Compound & Case & Functional & Remark & XPS chemical shift of Mg 2p3/2 from the substrate component [eV] \\
\hline
clean (100) surface of MgO & surface Mg atom (bonded to 5 O, and to Cl of the adsorbate; 0.1 Å above the adsorbate-free surface's top heavy atom; one of 2 alike) beside intact adsorbed SiH2Cl2, surface coverage 0.71 nm⁻² & PBEsol ΔSCF on r2SCAN+rVV10 geometries & its lab check passed, but had no case like this; a bond of the surface opens & 0.70 \\